Calculated properties

When B on Se's site in zinc-blende ZnSe in F-43m (charge -1, 2 unpaired electrons, no free-carrier scattering) is calculated with r2SCAN + T-matrix and Boltzmann transport (remark: this method missed its lab check on dopants that give free carriers; the defect's scattering is probably a little low; leaves out scattering by the defect's spin or reorientation), the lattice thermal conductivity κL (300 K, 1e17 defects/cm³) is 18.2 W/m-K, the lattice thermal conductivity κL (300 K, 1e18 defects/cm³) is 18.1 W/m-K, the phonon thermal conductivity at 300 K and a defect density of 1 × 10¹⁹ cm⁻³ is 17.6 W/m-K, the phonon thermal conductivity at 300 K and a defect density of 1 × 10²⁰ cm⁻³ is 14.1 W/m-K and the kL (300 K, defect conc. 1e21 cm⁻³) is 7.26 W/m-K. We ran r2SCAN meta-GGA on an oxygen–titanium defect pair (O_i–Ti_In) in c-indium(III) oxide (defect charge -1, In site with CN = 6, host d(In–O) = 2.13–2.23 Å) and found that its Q_O (Bader, single atom at r = 0.9 Å from the defect centre) is -1.15 e, its Q_O (Bader, single atom at r = 2.0 Å from the defect centre) is -1.22 e, its average net Bader charge of 2 oxygen atoms at a distance of 2.1 Å from the defect centre is -1.27 e, its Q_O (Bader, single atom at r = 2.5 Å from the defect centre) is -1.29 e, its Q_In (Bader, single atom at r = 2.7 Å from the defect centre) is 1.97 e and its Q_In (Bader, single atom at r = 2.8 Å from the defect centre) is 1.95 e. We ran HSE06 ΔSCF on an O atom (bonded to 1 Si at 1.53 Å; 0.0 Å from the defect's centre; 5.5 Å into the amorphous SiO2 from the interface) at an O dangling bond (backed by one Si) (charge -1; 5.5 Å into the amorphous SiO2 from the interface) in a stack of Si0.5Ge0.5(001)/SiO2 heterostructure with the Si0.5Ge0.5 epitaxially strained to Si (remark: atoms' shifts narrowly missed their lab check; one small model of the interface; the alloy is an ordered stand-in) and found that its core-level shift (CLS) of O 1s from its mean binding energy inside the pristine (defect-free) amorphous SiO2 is -5.42 eV. We ran DD-r2SCAN on a magnesium-for-zirconium substitution (MgZr) in monoclinic zirconium dioxide (spin state with total moment 1 μB for defect charge -1 and 0 μB for defect charge -2) (remark: one charge is never the lowest (negative U); such values missed their lab check) and found that its vertical photoluminescence energy for electron capture at charge -1 is 3.04 eV. When Cu substituting for Ni at the coincidence interface of NiAl(110) with Si-terminated 3C-SiC(111) (one solute per 1.16 nm² of interface, lattice-matched at 10:14 surface cells with a 10.9° twist, mismatch strain of 1.4% and -0.6% taken up by SiC) is calculated with DFT (PBEsol) (remark: the same calculation in r2SCAN missed its lab check; an idealized interface, with no sites tried inside the SiC), the change in Griffith work of interfacial separation per solute atom (Rice-Wang, negative if embrittling), solute on the NiAl fracture surface is -0.14 eV. When a Si atom (in a molecule with no bond to the surface; bonded to 4 C) of intact adsorbed SiMe4 on clean a-InGaZnO4 slab (surface coverage 0.86 nm⁻²) is calculated with r2SCAN ΔSCF on r2SCAN+rVV10 geometries (remark: not checked against measurements; one small patch, and a learned potential made the glass), the core-level Si 2p3/2 binding-energy shift (relative to Si bonded to 4 C in gaseous SiMe4) is 0.49 eV, the initial-state part of the Si 2p3/2 shift (relative to Si bonded to 4 C in gaseous SiMe4) is 1.55 eV and the final-state (screening) part of the Si 2p3/2 shift (relative to Si bonded to 4 C in gaseous SiMe4) is -1.06 eV. When the protolytic elimination of HCl from NbH2Cl3 + H2 to form NbH3Cl2 in the gas phase is calculated with transition-state theory with Eckart tunneling on ωB97M-V//ωB97X-D3(BJ) (remark: this method missed its lab check on rates), the log10 of the fraction of collisions leading to reaction at 100 °C (high-pressure limit) is -20.3, the log10 of the fraction of collisions leading to reaction at 200 °C (high-pressure limit) is -16.8, the log10 of the fraction of collisions leading to reaction at 300 °C (high-pressure limit) is -14.5 and the log10 of the fraction of collisions leading to reaction at 400 °C (high-pressure limit) is -12.9. We ran LAK on r2SCAN geometries on an O atom (neighbours Ga at 1.89 Å (which has 4 O), Zn at 1.93 Å (3 O), Ga at 1.96 Å (5 O); 2.99 Å from the defect) at an O vacancy (charge 0; the missing O was bonded to 2 Ga and 1 Zn; nearest metals Ga at 1.5 Å, Ga at 1.6 Å, Zn at 1.9 Å, Ga at 3.5 Å and Zn at 3.5 Å) in amorphous mixed oxide of indium, gallium and zinc in the atomic proportions 1:3:2 (remark: such values missed their lab check; a learned potential made the glass) and found that its ¹⁷O quadrupole coupling constant (C_Q) is 4.74 MHz and its quadrupolar asymmetry parameter ηQ is 0.23.